DFT results

r²SCAN+rVV10 predicts that TiO<sub>2</sub> in the rutile structure with Bi on 1 of the Ti sites and F on 1 of the O sites in 16 formula units (lowest-energy configuration found, zero stress, space group Fmm2) (remark: not checked against measurements; the rutile cell can't hold a distortion that may lower it) has a share of O in the valence band edge of 0.56, a share of Bi in the valence band edge of 0.24, a share of Ti in the valence band edge of 0.20 and a share of Ti in the conduction band edge of 0.96.